Calculated properties

| crystal | space group | theory | splitting of the top two valence bands [eV] |
|---|---|---|---|
| monoclinic K3LaPr2Te6 | No. 12 | r2SCAN+rVV10 | 0.00 |